Computed values

We ran HSE06 hybrid DFT on Al3PdRu2 in Cmmm, No. 65 (remark: doubtful: it includes the strain energy of another functional's geometry) and found that its ΔEf is -1.04 eV/atom.

We ran HISS+SOC on SnTi2S5Te in P1, No. 1 and found that its calculated minimum direct energy gap is 1.407 eV.

We ran r2SCAN0 on La4Sr3O9 in R32, No. 155 and found that its calculated minimum direct energy gap is 5.526 eV.

When ZnRu2W in P4/mmm, No. 123 is calculated with DFT (PBEsol), the density of electronic states g(E) within roughly 0.2 eV on either side of the Fermi level is 0.524 states/eV per atom, the average vF is 3.864 10⁵ m/s, the G_VRH is 93.87 GPa, the aggregate Young's modulus Y (VRH) is 251.0 GPa, the elastic stiffness constant C11 is 335.2 GPa and the elastic stiffness constant C12 is 255.3 GPa.